DFT results

| compound | system | functional | remark | result |
|---|---|---|---|---|
| OH-terminated amorphous Al2O3 (7.2 OH nm⁻²) | reaction C4H10O3P* + H2O → BuPO3H2 + OH* at a full inhibitor layer of butylphosphonic acid (bound by BuPO3H2 + OH* → PC4H10O3* + H2O; 5.4 per nm²), slab cell with a surface area of 1.11 nm² | r²SCAN+rVV10 | one patch of a glass that a learned potential made; the reference surface relaxed to a lower form; the slab has a lower form | lower bound on the transition state's imaginary frequency 144 cm-1; zero-point correction to the transition-state energy (relative to the separated reactants) 0.07 eV |
| bare TaN(100) (cubic, distorted) | reaction HfCp(OMe)3 → Hf(C5H5)(OMe)2* + OMe* (HfCp(OMe)3 = (cyclopentadienyl)trimethoxohafnium), slab cell with a surface area of 1.54 nm² | r²SCAN+rVV10 | a structure isn't fully relaxed; the ideal slab's distortion is peculiar to this cell | lower bound on the transition state's imaginary frequency 80 cm-1 |
| clean Mo(110) | reaction C4H9S* + H2 → BuSH + H* at a full inhibitor layer of butanethiol (bound by BuSH → C4H9S* + ½ H2; 5.9 per nm²), slab cell with a surface area of 1.54 nm² | r²SCAN+rVV10 | - | lower bound on the transition state's imaginary frequency 566 cm-1; zero-point correction to the transition-state energy (relative to the separated reactants) 0.05 eV |
| (0001) facet of wurtzite-type ZnO bearing 5.6 bridging hydroxyl (OH) groups per square nanometer | reaction SiMe3(NMe2) → SiMe3* + NMe2* (SiMe3(NMe2) = (dimethylamino)trimethylsilane), slab cell with a surface area of 1.08 nm² | r²SCAN+rVV10 | an unconfirmed saddle; the polar slab has an unscreened field; the saddle may be that of another motion | lower bound on the transition state's imaginary frequency 40 cm-1 |
| clean Cu(100) | reaction HfCp(NMe2)3 → Hf(NMe2)3* + C5H5* (HfCp(NMe2)3 = (cyclopentadienyl)tris(dimethylamido)hafnium), slab cell with a surface area of 1.01 nm² | r²SCAN+rVV10 | - | lower bound on the transition state's imaginary frequency 62 cm-1; zero-point correction to the transition-state energy (relative to the separated reactants) -0.02 eV |
| amorphous TiO2 with 4.1 OH per nm² after RuCp2 chemisorption by O-H* + RuCp2 → O-Ru(C5H5)* + CpH | reaction Ru(C5H5)* + H2 → RuH* + CpH, slab cell with a surface area of 1.46 nm² | r²SCAN+rVV10 | one patch of a glass that a learned potential made; the reference surface relaxed to a lower form | lower bound on the transition state's imaginary frequency 156 cm-1 |
| amorphous WO3 with 4.1 OH per nm² (a model of tungsten's native oxide), carrying the product of O-H* + Mo(NtBu)2(NMe2)2 → O-Mo(NtBu)2(NMe2)* + HNMe2 | reaction Mo(NtBu)2(NMe2)* + H2 → MoH(NtBu)(NHtBu)(NMe2)*, slab cell with a surface area of 1.46 nm² | r²SCAN+rVV10 | one patch of a glass that a learned potential made; the precursor's own reaction is doubtful | lower bound on the transition state's imaginary frequency 1354 cm-1 |
| clean Pt(111) | reaction MoO2(acac)2 → MoO(acac)2* + O* (MoO2(acac)2 = bis(acetylacetonato)dioxomolybdenum), slab cell with a surface area of 1.67 nm² | r²SCAN+rVV10 | an unconfirmed saddle; its electronic state is in doubt | lower bound on the transition state's imaginary frequency 47 cm-1 |
| bare W(110) | reaction C9H13O3Si* + H2 → SiPh(OMe)3 + H* at a full inhibitor layer of trimethoxy(phenyl)silane (bound by SiPh(OMe)3 → SiC9H13O3* + ½ H2; 1.3 per nm²), 1.48 nm² cell | r²SCAN+rVV10 | some of the layer's molecules broke further as it was packed | lower bound on the transition state's imaginary frequency 523 cm-1; zero-point correction to the transition-state energy (relative to the separated reactants) 0.06 eV |
| TiN(111) terminated by a full O overlayer where the next N plane would sit, with one H per three O | reaction O-H* + Hf(MeCp)2Me2 → O-Hf(MeCp)Me2* + MeCpH (Hf(MeCp)2Me2 = dimethylbis(methylcyclopentadienyl)hafnium), slab cell with a surface area of 1.62 nm² | r²SCAN+rVV10 | an unconfirmed saddle | lower bound on the transition state's imaginary frequency 21 cm-1 |
| amorphous HfO2 with 6.7 OH per nm² | reaction C2H5* + H2O → C2H6O + H* at a full inhibitor layer of iodoethane (bound by EtI → C2H5* + I*; 1.7 per nm²), 1.19 nm² cell | r²SCAN+rVV10 | one patch of a glass that a learned potential made | lower bound on the transition state's imaginary frequency 456 cm-1; zero-point correction to the transition-state energy (relative to the separated reactants) 0.14 eV |
| clean Co(0001) | reaction Ru(acac)2(CO)2 → Ru(acac)(CO)2* + acac* (Ru(acac)2(CO)2 = bis(acetylacetonato)dicarbonylruthenium), slab cell with a surface area of 1.47 nm² | r²SCAN+rVV10 | - | lower bound on the transition state's imaginary frequency 90 cm-1 |
| Si0.5Ge0.5(100) with Si-OH and Ge-H on every dimer, zigzagging between the two sides of the row | reaction MoF6 → MoF6* (in which the surface's Si-Ge bond parts), slab cell with a surface area of 1.22 nm² | r²SCAN+rVV10 | its electronic state is in doubt; one random arrangement of the alloy | lower bound on the transition state's imaginary frequency 123 cm-1 |
| H-passivated Si(100)-2×1 with each dimer atom bonded to one H | reaction Si-H* + Mo(NtBu)2(NMe2)2 → Si-Mo(NtBu)2(NMe2)* + HNMe2 (Mo(NtBu)2(NMe2)2 = bis(tert-butylimido)bis(dimethylamido)molybdenum), slab cell with a surface area of 2.36 nm² | r²SCAN+rVV10 | - | lower bound on the transition state's imaginary frequency 941 cm-1; zero-point correction to the transition-state energy (relative to the separated reactants) 0.00 eV |